r2SCAN+rVV10 predicts that Ta2BS in P63/mmc has a ΔHf of -0.97 eV/atom.
r2SCAN+rVV10 gives the paraelectric SbSI(001) surface in #62 a surface energy per unit area of 0.27 J m⁻².
HSE06+D3 predicts that GaAlSb2 in #115 has an average volume per atom of 27.9 Å3/atom.
r2SCAN+rVV10 gives the Ho(TeO3)Cl(010) surface in #62 (remark: 4f levels left out) an EA (semi-local DFT) of 3.25 eV and an ionization energy (IE) calculated with a semilocal XC functional of 7.49 eV.